Computed values

| Formula | System | Method | Remark | Adsorption energy, negative when adsorption is favourable [eV] |
|---|---|---|---|---|
| aniline adsorbed on bare α-quartz SiO2(0001), closed by siloxane bridges | coverage 0.70 × 10¹⁴ cm⁻², molecular state | RPBE-D3//r2SCAN+rVV10 | not checked against measurements | -0.48 |